{"compound": "tetragonal ZnIr5Mg2B2", "space_group": "P4/mbm", "method": "DFT-r2SCAN", "electric field gradient asymmetry η at the boron nucleus": 0.24}